formula; symmetry; functional; result
(0001) Ba3P2S8 surface; P-3m1, No. 164; r2SCAN; surface energy per unit area 0.32 J/m²
HfSe; Pnma, No. 62; r2SCAN; volume 19.8 Å³ per atom
Bi2NiO6; P42/mnm, No. 136; r²SCANh; "calculated Eg (direct) 0.47 eV; ρ 8.53 g/cc; ΔE vs. competing phases 37 meV/atom"
NiAs-type FeSb; P63/mmc, No. 194; r²SCAN with spin-orbit coupling in second variation; orbital magnetic moment of the most magnetic atom (r2SCAN) 0.095 μ_B